Relaxed structures from a DFT study of C on N's site next to S on N's site in AlN (P63mc)

They can include metastable forms and reference structures, such as a clean host or a free molecule. Learned potentials proposed many of the starting structures, and made any amorphous part.

A periodic cell (Al150CN148S, charge +2), relaxed in HSE06:
300
Lattice="15.5237 0 0 -7.7618 13.4439 0 0 0 14.9044" pbc="T T T"
Al 3.098 1.78 0.002
Al 6.204 1.791 0.008
Al 9.31 1.797 0.001
Al 7.76 4.482 0.017
Al 10.86 4.482 0.001
Al 9.313 7.174 0.008
Al 7.769 9.87 0.002
N -0.074 7.195 1.839
N 1.493 9.91 1.839
N -0.008 1.784 1.887
N 3.098 1.793 1.899
N 6.194 1.809 1.907
N 9.303 1.802 1.899
N 12.412 1.796 1.89
N 1.532 4.438 1.86
N -1.565 4.485 1.886
N 4.634 4.487 1.922
N 7.741 4.493 1.918
N 10.852 4.485 1.899
N -3.137 7.178 1.885
N 6.193 7.187 1.922
N 9.291 7.175 1.907
N -4.668 9.863 1.894
N -1.576 9.872 1.882
N 4.684 9.898 1.86
N 7.758 9.863 1.899
N -6.212 12.549 1.892
N -3.115 12.554 1.894
N -0.023 12.571 1.885
N 3.095 12.556 1.886
N 6.212 12.558 1.887
N 3.035 7.21 2.03
Al 4.648 6.279 2.248
Al 1.38 6.199 2.359
Al 3.082 9.149 2.359
Al 1.544 0.891 2.48
Al 4.649 0.896 2.488
Al 7.75 0.912 2.481
Al 10.858 0.909 2.478
Al 13.963 0.901 2.477
Al -0.032 3.56 2.472
Al 3.081 3.566 2.5
Al 6.204 3.587 2.512
Al 9.303 3.591 2.491
Al 12.403 3.586 2.478
Al -1.605 6.275 2.467
Al 7.757 6.277 2.512
Al 10.846 6.276 2.481
Al -3.121 8.969 2.475
Al -0.034 8.982 2.451
Al 6.214 8.992 2.5
Al 9.31 8.97 2.488
Al -4.663 11.654 2.48
Al -1.566 11.662 2.475
Al 1.524 11.695 2.467
Al 4.662 11.691 2.472
Al 7.762 11.66 2.48
Al 2.924 7.274 4.113
N 1.417 6.24 4.24
N 3.066 9.096 4.24
N 1.544 0.891 4.377
N 4.652 0.897 4.387
N 7.753 0.91 4.377
N 10.859 0.906 4.375
N 13.964 0.9 4.372
N -0.017 3.575 4.367
N 3.086 3.564 4.394
N 6.183 3.602 4.408
N 9.295 3.595 4.39
N 12.406 3.586 4.375
N -1.59 6.272 4.364
N 7.734 6.287 4.408
N 10.85 6.274 4.377
N -3.11 8.964 4.374
N -0.007 8.966 4.354
N 6.218 8.989 4.394
N 9.311 8.966 4.387
N -4.659 11.652 4.378
N -1.557 11.655 4.374
N 1.535 11.684 4.364
N 4.657 11.67 4.367
N 7.762 11.66 4.377
C 4.474 6.379 4.819
Al 1.533 4.47 4.933
Al -0.051 7.174 4.925
Al 1.524 9.9 4.925
Al 4.657 9.88 4.933
Al -0.007 1.783 4.96
Al 3.091 1.769 4.976
Al 6.204 1.787 4.974
Al 9.308 1.799 4.966
Al 12.415 1.795 4.96
Al -1.567 4.477 4.953
Al 7.748 4.489 4.994
Al 10.858 4.483 4.966
Al -3.127 7.174 4.959
Al 9.316 7.177 4.974
Al -4.657 9.863 4.966
Al -1.563 9.865 4.954
Al 7.775 9.882 4.976
Al -6.208 12.546 4.965
Al -3.109 12.545 4.966
Al -0.014 12.564 4.959
Al 3.101 12.561 4.953
Al 6.214 12.557 4.96
Al 4.62 4.409 5.078
Al 6.253 7.238 5.078
S 3.368 7.017 6.437
N 1.55 4.416 6.842
N 0.008 7.156 6.832
N 1.568 9.858 6.832
N 4.712 9.893 6.842
N 6.231 1.747 6.87
N 0.002 1.771 6.858
N 3.11 1.77 6.874
N 9.32 1.785 6.865
N 12.424 1.789 6.859
N -1.544 4.475 6.856
N 7.775 4.473 6.897
N 10.876 4.479 6.865
N -3.091 7.171 6.856
N 9.364 7.173 6.87
N -1.534 9.848 6.853
N -4.643 9.858 6.863
N 7.784 9.865 6.874
N -6.199 12.541 6.863
N -3.097 12.535 6.863
N 0.006 12.535 6.856
N 3.114 12.543 6.856
N 6.229 12.555 6.858
N 4.716 4.356 6.966
N 6.347 7.181 6.966
Al 10.874 0.896 7.446
Al 13.974 0.894 7.448
Al -0.017 3.541 7.443
Al 12.422 3.578 7.446
Al -1.567 6.264 7.44
Al -3.095 8.962 7.445
Al 0.012 8.955 7.437
Al -1.547 11.642 7.445
Al 1.553 11.668 7.44
Al 4.687 11.687 7.443
Al 1.555 0.88 7.454
Al 4.666 0.875 7.458
Al 7.781 0.873 7.456
Al 3.112 3.537 7.495
Al 6.275 3.494 7.503
Al 9.336 3.572 7.461
Al 1.405 6.128 7.458
Al 7.874 6.262 7.503
Al 10.896 6.268 7.456
Al 6.254 8.98 7.495
Al 9.337 8.965 7.458
Al 3.156 9.163 7.458
Al -4.649 11.646 7.451
Al 7.777 11.657 7.454
Al 5.007 6.071 7.593
N 1.557 0.89 9.35
N 10.874 0.89 9.342
N 13.976 0.893 9.345
N 0.011 3.582 9.342
N 12.428 3.581 9.342
N -1.532 6.27 9.336
N 1.586 6.266 9.31
N 3.128 8.937 9.31
N -3.094 8.958 9.34
N 0.018 8.952 9.333
N -4.65 11.647 9.348
N -1.543 11.644 9.34
N 1.565 11.635 9.336
N 4.665 11.642 9.342
N 7.769 11.65 9.35
N 4.667 0.889 9.355
N 7.775 0.883 9.352
N 3.111 3.573 9.384
N 6.237 3.564 9.393
N 9.329 3.576 9.357
N 4.706 6.245 9.405
N 7.794 6.26 9.393
N 10.884 6.268 9.352
N 6.223 8.962 9.384
N 9.325 8.957 9.355
Al 0.005 1.783 9.934
Al 3.11 1.769 9.948
Al 9.325 1.784 9.94
Al 12.424 1.789 9.931
Al -1.548 4.474 9.927
Al 10.879 4.476 9.94
Al -3.092 7.169 9.931
Al 0.009 7.168 9.929
Al 3.137 7.151 9.939
Al -4.645 9.857 9.935
Al -1.547 9.855 9.922
Al 1.558 9.851 9.929
Al 7.785 9.865 9.948
Al -6.201 12.542 9.937
Al -3.098 12.538 9.935
Al 0.007 12.537 9.931
Al 3.113 12.547 9.927
Al 6.22 12.547 9.934
Al 6.223 1.766 9.958
Al 4.676 4.438 9.987
Al 1.56 4.459 9.952
Al 7.788 4.465 9.969
Al 6.256 7.175 9.987
Al 9.344 7.171 9.958
Al 4.68 9.863 9.952
N 0.003 1.79 11.828
N 3.107 1.785 11.841
N 6.211 1.786 11.849
N 9.316 1.791 11.836
N 12.42 1.791 11.827
N -1.553 4.478 11.82
N 1.554 4.485 11.843
N 10.868 4.48 11.836
N -3.102 7.169 11.824
N 0.011 7.162 11.823
N 3.11 7.166 11.843
N 9.321 7.171 11.849
N -4.653 9.858 11.831
N -1.55 9.857 11.816
N 1.564 9.853 11.823
N 4.654 9.855 11.844
N 7.769 9.86 11.841
N -6.206 12.545 11.833
N -3.102 12.544 11.831
N 0.002 12.545 11.824
N 3.107 12.549 11.82
N 6.213 12.546 11.828
N 4.662 4.48 11.878
N 7.767 4.478 11.86
N 6.212 7.166 11.878
Al 1.551 0.89 12.42
Al 4.659 0.887 12.428
Al 7.767 0.892 12.423
Al 10.868 0.898 12.415
Al 13.97 0.896 12.412
Al -0.01 3.577 12.41
Al 3.104 3.57 12.425
Al 6.222 3.573 12.439
Al 9.322 3.58 12.432
Al 12.418 3.582 12.415
Al -1.559 6.266 12.402
Al 1.55 6.271 12.429
Al 7.778 6.268 12.439
Al 10.872 6.271 12.423
Al -3.104 8.962 12.411
Al -0.005 8.965 12.395
Al 3.106 8.965 12.429
Al 6.222 8.971 12.425
Al 9.323 8.965 12.428
Al -4.654 11.649 12.418
Al -1.552 11.65 12.411
Al 1.555 11.66 12.402
Al 4.658 11.663 12.41
Al 7.766 11.654 12.42
Al 4.66 6.272 12.453
N 1.547 0.896 14.316
N 4.654 0.898 14.323
N 7.756 0.905 14.319
N 10.861 0.903 14.312
N 13.965 0.899 14.308
N -0.015 3.58 14.303
N 3.099 3.578 14.319
N 6.204 3.589 14.337
N 9.307 3.589 14.328
N 12.41 3.586 14.312
N -1.573 6.269 14.293
N 1.538 6.277 14.345
N 7.755 6.275 14.337
N 10.856 6.273 14.319
N -3.112 8.964 14.307
N -0.017 8.972 14.285
N 3.094 8.973 14.345
N 6.212 8.97 14.319
N 9.311 8.964 14.323
N -4.66 11.652 14.315
N -1.557 11.657 14.307
N 1.546 11.671 14.293
N 4.653 11.666 14.303
N 7.759 11.655 14.316
N 4.631 6.288 14.401
Al -0.008 1.786 14.895
Al 12.414 1.795 14.897
Al -1.566 4.48 14.891
Al 1.536 4.451 14.875
Al 4.647 4.454 14.896
Al -3.121 7.173 14.892
Al -0.048 7.187 14.859
Al 3.06 7.195 14.902
Al 6.228 7.192 14.896
Al -4.661 9.863 14.902
Al -1.57 9.869 14.889
Al 1.513 9.892 14.859
Al 4.675 9.887 14.875
Al -6.211 12.548 14.901
Al -3.11 12.548 14.902
Al -0.012 12.559 14.892
Al 3.099 12.56 14.891
Al 6.21 12.557 14.895

A periodic cell (Al150CN148S, charge +1, net moment 1 μB), relaxed in HSE06:
300
Lattice="15.5237 0 0 -7.7618 13.4439 0 0 0 14.9044" pbc="T T T"
Al 0 1.795 0
Al 3.105 1.791 0.001
Al 6.21 1.786 0.002
Al -1.551 4.482 0
Al 1.551 4.481 0.005
Al -0.002 7.173 0.001
Al -1.552 9.861 -0.001
Al 1.546 9.864 0.002
Al -3.103 12.548 -0.001
N 0.001 1.796 1.897
N 3.108 1.794 1.896
N 6.209 1.789 1.898
N 9.315 1.787 1.894
N 12.42 1.794 1.895
N -1.55 4.482 1.897
N 1.556 4.485 1.903
N 4.663 4.473 1.889
N 7.769 4.457 1.873
N 10.87 4.481 1.894
N -3.093 7.174 1.891
N 0.002 7.174 1.896
N 3.1 7.18 1.89
N 6.251 7.195 1.934
N 9.353 7.183 1.864
N -4.649 9.865 1.894
N -1.551 9.861 1.896
N 1.549 9.862 1.898
N 4.639 9.878 1.873
N 7.792 9.887 1.864
N -3.103 12.549 1.896
N -0.002 12.547 1.894
N -6.201 12.557 1.891
N 3.1 12.552 1.894
N 6.21 12.552 1.894
Al 7.843 6.241 2.398
Al 4.66 6.276 2.371
Al 6.22 9.051 2.398
Al 1.554 0.901 2.48
Al 4.658 0.894 2.484
Al 7.762 0.892 2.481
Al 10.868 0.898 2.48
Al 13.972 0.902 2.481
Al 0.001 3.587 2.486
Al 3.101 3.58 2.49
Al 6.215 3.575 2.488
Al 9.325 3.573 2.477
Al 12.423 3.584 2.481
Al -1.548 6.274 2.48
Al 1.546 6.275 2.49
Al 10.889 6.274 2.474
Al -3.1 8.965 2.48
Al -0.003 8.966 2.484
Al 3.098 8.974 2.489
Al 9.326 8.971 2.467
Al -4.653 11.656 2.48
Al -1.553 11.652 2.481
Al 1.548 11.655 2.482
Al 4.651 11.668 2.477
Al 7.772 11.672 2.474
N 7.837 6.247 4.286
N 6.223 9.043 4.286
N 1.544 0.89 4.376
N 4.656 0.888 4.384
N 7.765 0.888 4.379
N 10.868 0.898 4.376
N 13.969 0.899 4.379
N 3.084 3.549 4.384
N -0.003 3.584 4.384
N 6.222 3.553 4.389
N 9.32 3.578 4.375
N 12.42 3.583 4.379
C 4.594 6.239 4.4
N -1.563 6.271 4.376
N 1.51 6.275 4.384
N 10.88 6.271 4.372
Al 6.269 7.206 4.428
N -3.108 8.963 4.379
N -0.009 8.967 4.384
N 3.082 8.991 4.389
N 9.311 8.962 4.374
N -4.659 11.65 4.379
N -1.555 11.651 4.379
N 1.546 11.66 4.379
N 4.653 11.662 4.375
N 7.765 11.666 4.372
Al 7.766 4.471 4.947
Al 9.338 7.167 4.946
Al 4.649 9.869 4.947
Al 7.77 9.882 4.946
Al -0.002 1.793 4.964
Al 3.094 1.767 4.966
Al 6.215 1.769 4.971
Al 9.315 1.785 4.96
Al 12.418 1.793 4.963
Al 4.646 4.396 4.993
Al -1.554 4.481 4.964
Al 1.549 4.48 4.969
Al 10.87 4.478 4.959
Al -3.102 7.172 4.961
Al -0.028 7.175 4.966
Al 3.025 7.205 4.993
Al -4.657 9.86 4.963
Al -1.559 9.862 4.966
Al 1.534 9.877 4.971
Al -3.106 12.542 4.966
Al -0.005 12.546 4.967
Al -6.207 12.551 4.961
Al 3.098 12.553 4.96
Al 6.207 12.554 4.959
S 6.174 7.151 6.726
N -0.003 1.79 6.864
N 3.093 1.762 6.865
N 6.208 1.78 6.871
N 9.314 1.773 6.859
N 12.415 1.791 6.863
N 4.619 4.4 6.9
N 7.784 4.434 6.858
N -1.557 4.481 6.864
N 1.543 4.477 6.875
N 10.867 4.477 6.864
N -3.098 7.175 6.86
N -0.034 7.177 6.865
N 3.014 7.179 6.9
N 9.356 7.164 6.856
N -4.663 9.857 6.863
N -1.56 9.862 6.864
N 1.54 9.865 6.871
N 4.626 9.903 6.858
N 7.777 9.899 6.856
N -3.107 12.541 6.864
N -0.008 12.544 6.865
N -6.203 12.553 6.86
N 3.087 12.559 6.859
N 6.206 12.552 6.864
Al 13.967 0.902 7.45
Al 9.337 3.542 7.449
Al 12.421 3.58 7.45
Al 10.908 6.269 7.45
Al -3.106 8.965 7.449
Al -4.657 11.65 7.449
Al 4.63 11.695 7.449
Al 7.778 11.691 7.45
Al 1.543 0.889 7.455
Al 4.653 0.884 7.454
Al 7.76 0.886 7.453
Al 10.865 0.896 7.45
Al 3.062 3.525 7.469
Al -0.013 3.579 7.453
Al 6.209 3.562 7.469
Al 4.39 6.121 7.534
Al 7.981 6.136 7.535
Al -1.564 6.271 7.455
Al 1.478 6.268 7.469
Al -0.013 8.967 7.454
Al 3.084 8.976 7.469
Al 9.316 8.965 7.452
Al 6.199 9.223 7.535
Al -1.557 11.65 7.452
Al 1.541 11.656 7.453
N 10.865 0.896 9.348
N 13.968 0.897 9.347
N 9.313 3.581 9.348
N 12.417 3.583 9.347
N 10.865 6.272 9.348
N -3.109 8.961 9.346
N -4.661 11.65 9.346
N -1.556 11.651 9.35
N 4.652 11.654 9.348
N 7.759 11.652 9.348
N 1.546 0.893 9.351
N 4.652 0.894 9.352
N 7.761 0.894 9.35
N -0.007 3.582 9.35
N 3.092 3.575 9.364
N 6.209 3.582 9.365
N -1.559 6.271 9.351
N 1.536 6.269 9.365
N 4.625 6.256 9.379
N 7.776 6.26 9.377
N -0.006 8.961 9.352
N 3.101 8.965 9.365
N 6.204 8.983 9.377
N 9.307 8.96 9.351
N 1.549 11.653 9.35
Al -0.005 1.791 9.938
Al 3.098 1.78 9.946
Al 6.207 1.781 9.94
Al 9.313 1.785 9.939
Al 12.417 1.792 9.936
Al -1.557 4.479 9.938
Al 1.539 4.475 9.948
Al 10.868 4.477 9.936
Al -3.104 7.172 9.938
Al -0.015 7.172 9.946
Al 6.199 7.165 9.931
Al -4.655 9.861 9.933
Al -1.557 9.86 9.936
Al 1.54 9.864 9.94
Al -6.209 12.549 9.938
Al -3.107 12.545 9.936
Al -0.005 12.546 9.938
Al 3.097 12.552 9.939
Al 6.206 12.553 9.936
Al 4.648 4.455 9.965
Al 7.764 4.457 9.966
Al 3.076 7.177 9.965
Al 9.33 7.177 9.961
Al 4.636 9.874 9.966
Al 7.774 9.871 9.961
N -0.002 1.793 11.834
N 3.103 1.79 11.839
N 6.208 1.788 11.834
N 9.313 1.791 11.833
N 12.417 1.793 11.832
N -1.554 4.481 11.834
N 1.549 4.48 11.841
N 10.867 4.48 11.83
N -3.104 7.171 11.832
N -0.004 7.172 11.839
N 6.208 7.17 11.831
N 9.317 7.171 11.846
N -4.656 9.861 11.827
N -1.554 9.86 11.832
N 1.547 9.861 11.834
N 7.763 9.862 11.846
N -6.209 12.549 11.832
N -3.106 12.547 11.832
N -0.002 12.547 11.834
N 3.102 12.549 11.833
N 6.207 12.55 11.83
N 4.655 4.479 11.854
N 7.762 4.478 11.851
N 3.101 7.171 11.854
N 4.653 9.862 11.851
Al 1.55 0.897 12.422
Al 4.656 0.893 12.423
Al 7.761 0.894 12.421
Al 10.866 0.897 12.42
Al 13.97 0.899 12.42
Al -0.004 3.584 12.425
Al 3.096 3.58 12.427
Al 6.208 3.574 12.426
Al 9.322 3.579 12.422
Al 12.42 3.584 12.42
Al -1.554 6.273 12.422
Al 1.543 6.271 12.427
Al 4.656 6.274 12.432
Al 7.763 6.273 12.424
Al 10.875 6.269 12.419
Al -3.104 8.964 12.419
Al -0.005 8.965 12.423
Al 3.094 8.968 12.426
Al 6.209 8.966 12.424
Al 9.323 8.969 12.42
Al -4.656 11.653 12.419
Al -1.554 11.651 12.42
Al 1.549 11.654 12.421
Al 4.655 11.663 12.422
Al 7.761 11.663 12.419
N 1.553 0.901 14.317
N 4.657 0.896 14.318
N 7.762 0.896 14.317
N 10.868 0.898 14.315
N 13.972 0.9 14.316
N 0.001 3.587 14.32
N 3.102 3.586 14.321
N 6.21 3.579 14.316
N 9.322 3.581 14.314
N 12.422 3.585 14.316
N -1.549 6.273 14.317
N 1.551 6.273 14.321
N 4.668 6.281 14.343
N 7.768 6.275 14.327
N 10.878 6.27 14.31
N -3.103 8.964 14.314
N -0.001 8.964 14.318
N 3.099 8.967 14.316
N 6.213 8.969 14.327
N 9.324 8.969 14.307
N -4.656 11.654 14.314
N -1.553 11.652 14.316
N 1.552 11.653 14.317
N 4.657 11.662 14.314
N 7.763 11.665 14.31
Al 9.316 1.789 14.902
Al 12.42 1.794 14.902
Al 4.658 4.469 14.891
Al 7.767 4.465 14.885
Al 10.873 4.479 14.901
Al -3.097 7.172 14.9
Al 3.094 7.179 14.892
Al 6.227 7.181 14.901
Al 9.338 7.178 14.879
Al -4.649 9.865 14.901
Al 4.645 9.873 14.885
Al 7.78 9.877 14.879
Al -0.002 12.548 14.903
Al -6.205 12.554 14.9
Al 3.101 12.552 14.902
Al 6.21 12.555 14.901

A periodic cell (Al150CN148S), relaxed in HSE06:
300
Lattice="15.5237 0 0 -7.7618 13.4439 0 0 0 14.9044" pbc="T T T"
Al 0 1.794 0
Al 6.208 1.795 -0.001
Al 12.419 1.793 0
Al -1.552 4.481 0
Al -4.657 9.859 0.001
Al -1.552 9.86 0
Al 1.554 9.857 -0.001
Al -3.104 12.548 0
Al -0.002 12.547 0
S 6.21 7.171 1.81
N 0 1.792 1.898
N 3.099 1.772 1.889
N 6.209 1.791 1.896
N 9.318 1.775 1.894
N 12.418 1.792 1.898
N 4.624 4.426 1.866
N 7.79 4.44 1.894
N -1.553 4.482 1.898
N 1.548 4.479 1.898
N 10.871 4.478 1.901
N -3.088 7.176 1.892
N -0.021 7.176 1.889
N 3.04 7.169 1.866
N 9.368 7.166 1.893
N -4.657 9.859 1.899
N -1.554 9.863 1.896
N 1.551 9.86 1.896
N 4.635 9.904 1.894
N 7.785 9.908 1.893
N -3.102 12.545 1.896
N -0.004 12.546 1.896
N -6.197 12.56 1.892
N 3.091 12.56 1.894
N 6.208 12.554 1.901
Al 1.552 0.898 2.486
Al 4.657 0.893 2.483
Al 7.758 0.892 2.484
Al 10.866 0.896 2.487
Al 13.971 0.904 2.487
Al 3.084 3.544 2.492
Al 9.336 3.545 2.489
Al -0.002 3.584 2.488
Al 6.198 3.583 2.498
Al 12.425 3.582 2.487
Al -1.552 6.274 2.486
Al 1.506 6.277 2.492
Al 10.916 6.272 2.487
Al -3.101 8.966 2.484
Al -0.003 8.965 2.483
Al 3.097 8.954 2.498
Al 9.32 8.966 2.493
Al -4.652 11.654 2.484
Al -1.553 11.652 2.485
Al 1.546 11.651 2.484
Al 4.633 11.691 2.489
Al 7.785 11.696 2.487
Al 4.405 6.129 2.612
Al 7.995 6.14 2.593
Al 6.21 9.232 2.593
N 1.547 0.889 4.382
N 4.656 0.886 4.382
N 7.766 0.888 4.381
N 10.868 0.897 4.384
N 13.971 0.898 4.383
N 3.089 3.546 4.386
N -0.002 3.584 4.384
N 6.222 3.553 4.392
N 9.317 3.58 4.387
N 12.42 3.584 4.383
N -1.562 6.273 4.382
N 1.51 6.28 4.386
N 7.824 6.263 4.431
N 10.88 6.274 4.385
N -3.105 8.963 4.382
N -0.01 8.967 4.382
N 3.083 8.99 4.392
N 6.231 9.022 4.43
N 9.318 8.965 4.392
N -4.657 11.651 4.382
N -1.554 11.651 4.383
N 1.547 11.659 4.381
N 4.654 11.657 4.387
N 7.769 11.664 4.385
C 4.639 6.264 4.467
Al 0.001 1.794 4.97
Al 3.1 1.776 4.975
Al 6.212 1.776 4.971
Al 9.313 1.786 4.972
Al 12.419 1.793 4.971
Al -1.551 4.482 4.97
Al 1.56 4.486 4.967
Al 4.653 4.452 5.008
Al 7.754 4.462 5
Al 10.869 4.479 4.972
Al -3.098 7.173 4.975
Al -0.017 7.175 4.975
Al 3.077 7.182 5.008
Al 6.218 7.175 4.979
Al 9.348 7.18 5.006
Al -4.65 9.863 4.971
Al -1.555 9.862 4.97
Al 1.539 9.87 4.971
Al 4.636 9.862 5
Al 7.787 9.884 5.006
Al -3.104 12.545 4.97
Al -0.003 12.547 4.97
Al -6.204 12.552 4.975
Al 3.099 12.55 4.972
Al 6.209 12.552 4.972
N -0.001 1.791 6.867
N 3.101 1.779 6.872
N 6.212 1.778 6.87
N 9.314 1.789 6.868
N 12.418 1.793 6.868
N 4.656 4.438 6.917
N -1.554 4.482 6.867
N 1.55 4.48 6.868
N 7.763 4.475 6.89
N 10.869 4.481 6.868
N -3.104 7.173 6.87
N -0.014 7.174 6.872
N 3.066 7.192 6.917
N 6.242 7.189 6.898
N 9.33 7.175 6.893
N -4.653 9.862 6.868
N -1.556 9.861 6.868
N 1.541 9.869 6.87
N 4.652 9.864 6.89
N 7.773 9.871 6.893
N -6.207 12.548 6.87
N -3.105 12.544 6.868
N -0.002 12.547 6.868
N 3.102 12.55 6.868
N 6.21 12.55 6.868
Al 4.655 6.273 7.384
Al 1.55 0.895 7.457
Al 4.657 0.892 7.455
Al 7.763 0.891 7.456
Al 10.867 0.897 7.454
Al 13.971 0.899 7.454
Al -0.001 3.585 7.45
Al 3.095 3.572 7.461
Al 6.21 3.566 7.465
Al 9.32 3.58 7.456
Al 12.421 3.584 7.454
Al -1.555 6.273 7.457
Al 1.536 6.273 7.461
Al 7.769 6.276 7.466
Al 10.878 6.27 7.461
Al -3.103 8.964 7.456
Al -0.004 8.965 7.455
Al 3.089 8.973 7.466
Al 6.214 8.968 7.467
Al 9.324 8.969 7.464
Al -4.655 11.653 7.456
Al -1.553 11.651 7.455
Al 1.548 11.655 7.456
Al 4.655 11.659 7.456
Al 7.764 11.663 7.461
N -0.006 3.582 9.348
N 9.324 3.579 9.349
N 4.658 6.275 9.334
N 4.656 11.663 9.349
N 1.549 0.895 9.353
N 4.656 0.893 9.353
N 7.764 0.893 9.353
N 10.868 0.897 9.351
N 13.97 0.898 9.351
N 3.09 3.575 9.355
N 6.217 3.571 9.356
N 12.42 3.584 9.351
N -1.556 6.272 9.353
N 1.536 6.267 9.355
N 7.769 6.272 9.371
N 10.875 6.269 9.353
N -3.104 8.963 9.353
N -0.004 8.964 9.353
N 3.096 8.977 9.356
N 6.211 8.97 9.371
N 9.322 8.968 9.354
N -4.657 11.652 9.353
N -1.553 11.651 9.353
N 1.55 11.655 9.353
N 7.762 11.662 9.353
Al -0.002 1.793 9.936
Al 3.102 1.788 9.937
Al 6.21 1.785 9.94
Al 9.315 1.789 9.937
Al 12.419 1.793 9.937
Al -1.553 4.48 9.936
Al 1.545 4.478 9.934
Al 4.654 4.474 9.898
Al 7.767 4.466 9.922
Al 10.871 4.478 9.938
Al -3.101 7.171 9.939
Al -0.006 7.171 9.937
Al 3.096 7.172 9.898
Al 6.204 7.167 9.923
Al 9.328 7.175 9.924
Al -4.652 9.862 9.941
Al -1.553 9.86 9.939
Al 1.545 9.864 9.94
Al 4.646 9.871 9.922
Al 7.772 9.87 9.924
Al -3.104 12.547 9.939
Al -0.001 12.547 9.939
Al -6.207 12.551 9.939
Al 3.102 12.551 9.937
Al 6.208 12.553 9.938
N -0.002 1.793 11.834
N 3.104 1.785 11.832
N 6.209 1.786 11.836
N 9.315 1.788 11.834
N 12.419 1.793 11.835
N -1.554 4.48 11.834
N 1.547 4.479 11.83
N 4.653 4.462 11.799
N 7.768 4.46 11.812
N 10.868 4.48 11.835
N -3.101 7.172 11.835
N -0.008 7.174 11.832
N 3.085 7.177 11.799
N 9.336 7.178 11.815
N -4.653 9.861 11.838
N -1.554 9.861 11.836
N 1.546 9.863 11.836
N 4.641 9.876 11.813
N 7.78 9.874 11.815
N -3.104 12.546 11.836
N -0.002 12.547 11.836
N -6.206 12.55 11.835
N 3.101 12.551 11.834
N 6.209 12.55 11.835
N 6.21 7.171 11.864
Al 4.612 6.248 12.342
Al 7.805 6.248 12.347
Al 6.209 9.013 12.347
Al 1.551 0.898 12.419
Al 4.656 0.894 12.42
Al 7.761 0.894 12.421
Al 10.867 0.897 12.42
Al 13.971 0.899 12.421
Al -0.002 3.584 12.42
Al 3.099 3.578 12.405
Al 6.207 3.581 12.403
Al 9.319 3.577 12.417
Al 12.421 3.584 12.421
Al -1.552 6.273 12.419
Al 1.543 6.273 12.405
Al 10.877 6.273 12.417
Al -3.103 8.964 12.422
Al -0.003 8.964 12.42
Al 3.1 8.964 12.403
Al 9.319 8.966 12.414
Al -4.655 11.653 12.422
Al -1.553 11.652 12.421
Al 1.55 11.653 12.421
Al 4.652 11.661 12.417
Al 7.766 11.662 12.417
N 4.619 6.252 14.23
N 7.803 6.25 14.236
N 6.209 9.01 14.236
N 1.549 0.897 14.314
N 4.657 0.896 14.317
N 7.761 0.896 14.318
N 10.868 0.897 14.316
N 13.971 0.898 14.319
N -0.003 3.584 14.318
N 3.096 3.579 14.301
N 6.211 3.59 14.306
N 9.319 3.58 14.315
N 12.42 3.584 14.319
N -1.553 6.271 14.314
N 1.542 6.27 14.301
N 10.874 6.271 14.315
N -3.106 8.964 14.319
N -0.001 8.964 14.317
N 3.109 8.962 14.306
N 9.309 8.96 14.318
N -4.657 11.651 14.319
N -1.553 11.651 14.317
N 1.552 11.651 14.318
N 4.655 11.659 14.315
N 7.763 11.66 14.315
Al 6.21 7.171 14.478
Al 3.103 1.791 14.897
Al 9.315 1.788 14.901
Al 1.551 4.481 14.899
Al 4.647 4.475 14.882
Al 7.766 4.476 14.89
Al 10.87 4.479 14.902
Al -3.099 7.171 14.9
Al -0.003 7.17 14.897
Al 3.094 7.165 14.882
Al 9.321 7.164 14.89
Al 4.655 9.866 14.89
Al 7.76 9.868 14.89
Al -6.206 12.553 14.9
Al 3.1 12.551 14.901
Al 6.208 12.552 14.902
